When a (010)-oriented surface of Sr2RhIrO6 (space group C2/m) (outermost layer Sr2RhIrO6, subsurface Sr2RhIrO6) is calculated with r²SCAN, the out-of-plane displacement of outer strontium atoms (positive away from the slab centre) is 0.18 Å, the out-of-plane displacement of outer rhodium atoms (positive away from the slab centre) is -0.12 Å and the out-of-plane displacement of outer iridium atoms (positive away from the slab centre) is -0.09 Å.
We ran r2SCAN+rVV10 with HSE06 band edges on F on Te's site in MgCd2Te3 (space group Cc) (site 4a at 0.38 0.42 0.13) and found that its transition level ε(+/−) measured from the VBM is 1.39 eV and its transition level ε(+/−) measured down from the CBM is 0.76 eV.
We ran r²SCAN on a (10-11)-oriented surface of Ca3GeN3 (space group R-3) (outermost layer Ca, subsurface N) and found that its calculated surface band gap is 0.67 eV.
When a beryllium substitutional on aluminum in AlN (aluminium nitride) (space group Fm-3m) (growth conditions giving the lowest defect formation energy) is calculated with r2SCAN with HSE06 band edges (remark: further charges may be stable), the formation energy at the VBM for charge state 0 is 3.06 eV and the formation energy at the VBM for charge state -1 is 3.37 eV.
We ran r2SCAN+rVV10 with HSE06 band edges on a hydrogen interstitial defect in Ba4TiSb4 (space group P42/nmc) and found that its no. of unpaired e⁻ (charge +1) is 0.00, its no. of unpaired e⁻ (charge 0) is 1 and its no. of unpaired e⁻ (charge -1) is 0.00.
When a hafnium monovacancy in Hf3O3N2 (space group Cmcm) (Wyckoff 4c, x = 0, y = 0.19, z = 0.25) is calculated with r2SCAN with HSE06 band edges, the zero-phonon line for hole capture in charge state -1 is 2.50 eV, the relaxation energy for hole capture in charge state -1 is 1.00 eV, the mean phonon energy of the q → q + 1 hole-capture transition with q = -1 is 95 meV, the lower bound on the electron–phonon coupling strength (Huang–Rhys S) for hole capture at defect charge -1 is 10.5, the crossing-point barrier for nonradiative multiphonon hole capture by the center in charge state -1 is 0.56 eV and the free-to-bound emission peak (radiative hole capture, initial q = -1) is 1.50 eV.
We ran r2SCAN with HSE06 band edges on interstitial Mg in post-perovskite MgGeO3 (space group Cmcm) (in the growth that favours it most) and found that its defect formation enthalpy with the Fermi energy at midgap is 4.35 eV.
When a neutral O vacancy in CaNb4O11 (space group P6322) (site 4f at 1/3 2/3 0.03, O-rich) is calculated with r²SCAN, the ΔE_f is 4.23 eV.